## Zr + Hg system (two neutral atoms in free space), lowest state found, head-on (180° c.m. scattering), c.m. energies
scalar-relativistic CCSD(T) results
remark: not checked against measurements
classical turning point at 1 eV: 2.413 Å
classical turning point at 3 eV: 2.152 Å
classical turning point at 10 eV: 1.838 Å
classical turning point at 30 eV: 1.540 Å
classical turning point at 100 eV: 1.230 Å

## N dangling bond (backed by two Si) with added H near the interface of SiO2 on Si3N4, 6.6 Å deep in a-Si3N4, measured from interface 2
DFT-HSE06 results
remark: one site in one model; a lower structure may be missing; not checked against measurements
energy released on binding a free H atom, with the defect in charge state +1 both before and after: 3.71 eV
energy released on binding a free H atom, with the defect in charge state 0 both before and after: 4.74 eV
binding energy of H relative to a free H atom (positive if bound), Fermi level at the VBM of amorphous Si3N4: 3.71 eV
binding energy with respect to atomic H (positive = exothermic binding) at E_F = E_V + E_g/2 of amorphous Si3N4: 3.98 eV
detachment energy of hydrogen as a free atom when the Fermi level lies at the conduction band edge of amorphous Si3N4: 1.76 eV

## *CHCCHCCH → *CHCCH + *CHC on the Al-terminated (100) facet of RuAl
RPBE//rev-vdW-DF2 results
remark: not checked against measurements
ΔE_rxn (species adsorbed separately): 0.74 eV

## substrate-free HfO2 film with a thickness of 6 cation layers, cut parallel to the (001) plane of the polar Pca21 crystal, c as polar axis, positive polar surface decorated with Cl⁻ and negative one with H⁺, areal density 1 per 26 Å² each
HSE06 on r2SCAN+rVV10 geometries results
remark: this method missed its lab check; sensitive to the arrangement of H; the k-mesh can miss a band edge
IP (bulk VBM, P⁺ surface): 8.02 eV
IE from the bulk valence band edge (P⁻ face): 7.57 eV

## OH overlayer on Ti5Si3(0001) with both Si and Ti exposed, 1.44 nm² surface supercell
RPBE//rev-vdW-DF2 results
remark: not checked against measurements; its magnetic state may differ from rev-vdW-DF2's
E_f per adsorbate at 2.1 nm⁻² (average, referenced to H2O(g) and H2(g)): -1.71 eV
E_f per adsorbate at 4.2 nm⁻² (average, referenced to H2O(g) and H2(g)): -1.29 eV
E_f per adsorbate at 6.3 nm⁻² (average, referenced to H2O(g) and H2(g)): -1.05 eV

## the aqueous cleavage of the Ta-O bond of TaO(OH)2-OTaO(OH)2 (a cluster model of Ta2O5) by HBr, 3 further explicit waters, etchant at 1 mol/L, its parts already together, a path on which the metal first binds the new group
PBE0-D3(BJ)/SMD//B3LYP-D4 results
remark: this method missed its lab check; includes the metal's uptake of water; the metal may hold too few waters; forms with a further bridge, which can be much lower, were left out
G(reactant complex) − G(separated reactants) at 25 °C: -68.7 kJ mol⁻¹
ΔG of TS1 for Ta-Br bond formation at 25 °C with respect to the separate reactants: -19.8 kJ mol⁻¹
relative free energy of the pre-cleavage intermediate carrying a new non-aqua ligand on the metal (25 °C, sum of isolated reactants set to zero): -47.6 kJ mol⁻¹
Gibbs energy at 25 °C of the second transition state, where the tantalum–oxygen bond breaks, referenced to infinitely separated reactants: -15.7 kJ mol⁻¹
relative Gibbs energy of the post-reaction complex (25 °C, separated reactants as zero): -34.7 kJ mol⁻¹

## InP [F-43m, no. 216], (110)[1-10] shear loading, all other σ_ij = 0
DFT-r2SCAN results
ε_⊥ (normal to the slip plane) at shear strain γ = 1.4%: 0.0 %
ε_⊥ (normal to the slip plane) at shear strain γ = 3.5%: -0.1 %
ε_⊥ (normal to the slip plane) at shear strain γ = 7%: -0.3 %
ε_⊥ (normal to the slip plane) at shear strain γ = 10.5%: -0.7 %
ε_⊥ (normal to the slip plane) at shear strain γ = 14%: -1.2 %
ε_⊥ (normal to the slip plane) at shear strain γ = 17.5%: -1.8 %

## amorphous Si4O5N2, reaction Si-N + HF → Si-F + H-N of one molecule with one Si-N bond, at one 1.62 Å bond picked for a low transition state, with the attacked Si bonded to 4 N, and the leaving N to 2 Si at an angle of 142° to the bond, in the product
r2SCAN+rVV10 results
remark: a learned potential made the glass; the attacked bond doesn't fully break
distance between the attacked Si and the leaving N: 1.82 Å
distance between the attacked Si and the F of the molecule: 1.64 Å
distance between the attacking molecule's fluorine and the transferring hydrogen: 3.35 Å
distance between the leaving N and the transferred H: 1.02 Å

## wurtzite-structure Al0.75Sc0.25N with 16.7% of its cation sites occupied by Y, (0001) film, -1% biaxial strain, one Al28Sc12Y8N48 SQS
r2SCAN+rVV10 results
ECN(N): 3.6
average bond length of N: 1.965 Å

## amorphous MoO3 with an OH density of 4.1 nm⁻², as a model of native Mo oxide, tricarbonyl(trimethylenemethane)ruthenium adsorbed on a full inhibitor layer of acetic acid (bound by AcOH + OH* → C2H3O2* + H2O; 4.1 per nm²), less one molecule per cell,, 1.46 nm² surface unit cell
r2SCAN+rVV10 results
remark: not checked against measurements; a structure isn't fully relaxed; one patch of a glass that a learned potential made; the reference layer relaxed to a lower form
ΔE_ads for the molecularly adsorbed state (negative = stable): -0.57 eV

## reaction [Ga(H2O)6]³⁺ + C2H4NO2⁻ ⇌ [Ga(C2H4NO2)(H2O)4]²⁺ + 2 H2O in aqueous solution, ligand, in any protonation state: glycinate
PBE0-D3(BJ)/SMD//B3LYP-D4 with 12 explicit outer waters results
remark: the same calculation in ωB97M-V/SMD missed its lab check; the method's mean absolute error on like measurements is 2.2 log units
decadic logarithm of the complexation constant at 25 °C: 10.3

## a-In-Zn-O (cation ratio In:Zn = 5:1), In atom (bonded to 5 O; 2.80 Å from the defect) at an O vacancy holding one H (charge +1; as H on metal; the missing O was bonded to 4 In; nearest metals In at 2.0 Å, In at 2.2 Å, In at 2.8 Å, In at 3.0 Å and In at 3.6 Å)
HSE06 on r2SCAN geometries results
remark: such values missed their lab check, which had only other elements; a learned potential made the glass
C_Q(¹¹⁵In): -458 MHz

## wurtzite CoO(0001) with 5.7 bridging OH per nm² (a model of cobalt's native oxide), reaction AcOH → OAc* + H* (by O-H scission; AcOH = acetic acid), 1.40 nm² cell, gas at 10 Pa
transition-state theory on r2SCAN+rVV10 results
remark: this method missed its lab check on sticking probabilities; no saddle was found; the product can fall back, so it assumes a further step that takes 1 s
common logarithm of the net per-site reaction rate in s⁻¹ at 150 °C, competition from other reactions ignored: 4.5
common logarithm of the net per-site reaction rate in s⁻¹ at 250 °C, competition from other reactions ignored: 3.7
common logarithm of the net per-site reaction rate in s⁻¹ at 350 °C, competition from other reactions ignored: 1.0
common logarithm of the net per-site reaction rate in s⁻¹ at 450 °C, competition from other reactions ignored: -0.9

## (2×1) Si(100) with one chlorine atom chemisorbed on each atom of the surface dimers, etch step (*Si)2(*SiCl)CCl + HCl(g) → (*Si)(*SiCl)CHCl + *SiCl (HCl breaking the C-Si back bond; C in place of the reacting Si atom), 1.18 nm² supercell
r2SCAN+rVV10 results
remark: its k-points omit Γ, so the gap may be too wide
slab HOMO energy vs. vacuum before the reaction step: -6.22 eV
E_LUMO (slab, before reaction, vs. vacuum): -4.77 eV

## amorphous In-Ga-Zn oxide (In:Ga:Zn = 5:1:6), O atom (of a hydroxyl; neighbours Zn at 2.03 Å (which has 4 O), In at 2.25 Å (6 O), In at 2.33 Å (6 O); H at 0.971 Å; 0.97 Å from the defect) at interstitial H (charge +1; as a hydroxyl; nearest metals Zn at 2.4 Å, Zn at 2.6 Å, In at 2.7 Å, In at 2.9 Å and Zn at 3.0 Å), 1 eV broadening, energy scale calibrated to ZnO's measured peak
LAK with a full core hole on r2SCAN geometries results
remark: not checked against measurements; a learned potential made the glass
O K-edge absorption intensity at the top of peak 1 of 2 (as a cross section): 1.53 Mb
O K-edge XAS peak cross-section (peak 2 of 2): 0.87 Mb

## a-Ta2O5 (4.7 OH/nm²), reaction [C4H9S]* + Ru(tmm)(CO)3 → [C4H9S]Ru(tmm)(CO)2* + CO (Ru(tmm)(CO)3 = tricarbonyl(trimethylenemethane)ruthenium) at a full inhibitor layer of butanethiol (bound by BuSH + OH* → C4H9S* + H2O; 3.1 per nm²), 1.27 nm² surface unit cell
rev-vdW-DF2//r2SCAN+rVV10 results
remark: not checked against measurements; an unconfirmed saddle; one patch of a glass that a learned potential made; the slab has a lower form
TS energy relative to separated reactants: 1.41 eV
surface reaction barrier starting from the adsorbed state: 1.96 eV

## polar orthorhombic (Pca21) ZrO2 with Si on 6.25% of the cation sites, with the dopants filling adjacent cation planes in turn, normal to the polar phase's b axis, stress-free, Zr30Si2O64 cell, lowest unconstrained path found for polarization reversal in 32 formula units
DFT-PBEsol results
remark: not checked against measurements
transition-state energy for polarization switching, relative to the initial polar state: 42.5 meV per formula unit

## second intermediate in the aqueous cleavage of the Si-N bond of Si(NHSiH3)(NH2)2-NHSiH3 (a cluster model of silicon nitride) by water, 3 further explicit waters, in pure water, associative path; at this point: adduct
ωB97M-V/SMD//B3LYP-D4 results
Wiberg bond index (WBI) for the Si-N bond to the departing group: 0.42
central Si atomic charge (IAO): 1.73 e
leaving N atom charge (IAO): -0.94 e
WBI of the newly formed Si–O bond: 0.77

## YNiSi [Pnma], r2SCAN structure, axes b < a < c
DFT-HSE06 results
G/A (ballistic) across (111): 0.550 ×10¹⁵ S/m²

## Ag segregated at the Σ9 (221)[1-10] symmetric tilt grain boundary in fcc Cu, A = 0.77 nm² per solute
DFT-r2SCAN results
remark: not checked against measurements
solute segregation energy at the as-cleaved fracture surface, no redistribution to more stable sites, relative to a substitutional site in bulk Cu (negative means attraction to the surface): -0.55 eV

## gas-phase reaction AuMe(N2) → AuMe + N2
PBE0-D3(BJ) results
remark: this method missed its lab check
ΔH_diss(298 K) of the bond: 62.3 kJ mol⁻¹
reaction entropy at 298 K and 1 bar: 134 J/(mol K)

## orthorhombic PdSn, r²SCAN geometry, b < a < c setting
r2SCAN with spin–orbit coupling + Boltzmann transport with a constant mean free path results
remark: the same calculation in r2SCAN missed its lab check
1/(e·abs(mean R_H)) at 295 K: 4.04 ×10²² cm⁻³
Hall mobility μ_H at 295 K per nanometer of mean free path: 0.911 cm²/Vs

## H2_i molecule in a-In-Ga-Zn-O at an In:Ga:Zn atomic ratio of 3:2:1, mean over sites beside voids
HSE06 + transition-state theory with r2SCAN prefactors results
remark: a learned potential made the glass; not checked against measurements
lg of the lowest-barrier H2 → metal–H + hydroxyl rate in s⁻¹, 0 charge state, 100 °C: 5.5
lg of the lowest-barrier H2 → metal–H + hydroxyl rate in s⁻¹, 0 charge state, 250 °C: 7.4
lg of the lowest-barrier H2 → metal–H + hydroxyl rate in s⁻¹, 0 charge state, 400 °C: 8.4

## Al(C2H5)F2 adsorbed on IrAl(110) exposing both Al and Ir atoms
rev-vdW-DF2 results
minimum adsorbate–surface Al–Ir distance: 2.48 Å
shortest Al-Al bond length at the adsorbate/surface interface: 2.87 Å
minimum adsorbate–surface F–Al distance: 1.90 Å
internal Al-C bond length of the adsorbate: 1.96 Å
d(C–C) in the adsorbate: 1.54 Å
internal Al-F bond length of the adsorbate: 1.83 Å